DFT results

gas-phase dissociative electron attachment e⁻ + ZnH(NHtBu) → ZnH + NHtBu⁻; B2GP-PLYP-D3(BJ)//ωB97X-D3(BJ) (remark: not checked against measurements); 0 K thermochemical limit for the reaction 2.67 eV
the gas-phase dissociative ionization e⁻ + GaCl2(AsH3) → GaCl(AsH3)⁺ + Cl + 2 e⁻; PBE0-D3(BJ)//ωB97X-D3(BJ) (remark: not checked against measurements); 0 K thermochemical limit for the reaction 10.62 eV
the gas-phase dissociative ionization e⁻ + MgBr(NH2) → Mg(NH2)⁺ + Br + 2 e⁻; r²SCAN-D4//ωB97X-D3(BJ) (remark: not checked against measurements); 0 K thermochemical limit for the reaction 11.39 eV
gas-phase ion-pair formation e⁻ + CoCl(tmeda) → Co(tmeda)⁺ + Cl⁻ + e⁻, tmeda: tetramethylethylenediamine; ωB97M-V//ωB97X-D3(BJ) (remark: not checked against measurements); 0 K thermochemical limit for the reaction 5.91 eV